Calculated properties

crystal & symmetry & theory & remark & magnetic moment per atom [Bohr magnetons per atom] \\
\hline
Mo3Zn2O8 & R3m & r²SCAN & - & 0.00 \\
WPaAlO7 & R3m & r²SCAN & - & 0.00 \\
Pd2BaSi & Pmmn & r²SCAN & - & 0.00 \\
Be2NaAs2 & P-3m1 & r2SCAN+rVV10 & - & 0.00 \\
CaHgCl4 & P-1 & r2SCAN+rVV10 & - & 0.00 \\
PbInBr3 & R-3 & r²SCAN & - & 0.00 \\
RbBiF4 & P4/mmm & r²SCAN & - & 0.00 \\
LuSeBr & Pmmn & r2SCAN+D4 & - & 0.00 \\
SnAlLiSe4 & I-4 & r2SCAN+rVV10 & - & 0.00 \\
RbAgBi2O4 & C2/m & r²SCAN & - & 0.00 \\
Zn5Li7Ge3 & P-43m & PBEsol & - & 0.00 \\
ZnCaI & P-3m1 & r2SCAN+rVV10 & - & 0.00 \\
NbSe2I2 & P-1 & r2SCAN+rVV10 & - & 0.00 \\
BeCsH3 & Immm & r2SCAN+rVV10 & - & 0.00 \\
Al2GaSc & P4/mmm & r²SCAN & - & 0.00 \\
KP4O6Cl & P6/mmm & rev-vdW-DF2 & - & 0.00 \\
Bi3CuBa & Pm-3m & r2SCAN+rVV10 & - & 0.00 \\
tetragonal Ti2BiKO6 & P4mm & r²SCAN & - & 0.00 \\
DyS2 & P4/nmm & r²SCAN & 4f moments left out & 0.00 \\
BeCeB & P-62m & r²SCAN & - & 0.00 \\
Cd2CuCsTe3 & Ama2 & r2SCAN+rVV10 & - & 0.00 \\
Ir7Mg & Fm-3m & r²SCAN & - & 0.00 \\
TlMgSb & Pnma & r2SCAN+rVV10 & - & 0.00 \\
CuBiTe3 & R3m & PBE & - & 0.00 \\
Ru2TaHf & Fm-3m & r²SCAN & the magnetic order is undecided & 0.08 \\
UO3 & Pm-3m & r2SCAN+D4 & - & 0.00 \\
MgPb2F6 & P-3m1 & r2SCAN+rVV10 & - & 0.00 \\
AlPdBa & Pbcm & r²SCAN & - & 0.00 \\
SrN6 & C2/m & r2SCAN+rVV10 & - & 0.00 \\
Mo2ScN & P4/nmm & r²SCAN & - & 0.00 \\
Ni2CoUB2 & Cmmm & r²SCAN & - & 0.64 \\
Ag2Se & R-3m & r2SCAN+rVV10 & - & 0.00 \\